DFT results

At the r²SCAN+D3(BJ) level, a two-dimensional (2D) nanosheet of BiSbSeTe$_{2}$ (R$\bar{3}$m, no. 166) (layer count 3) shows a nearest-neighbor distance averaged over all atoms of 3.011 Å, a height difference Δz between the highest and lowest atoms of 27.51 Å and a mean interlayer d-spacing of 10.20 Å.